## GeSe(100) grown on MgB4(100)
r2SCAN+rVV10 with HSE06 band edges results
valence offset (film less substrate): -1.35 eV
conduction offset (film less substrate): -0.693 eV